DFT results

| crystal | symmetry | case | theory | volume [Å³ per atom] |
|---|---|---|---|---|
| antiperovskite Sr3SnO | Pm-3m | +0.8% uniaxial strain along [001] | r²SCAN | 27 |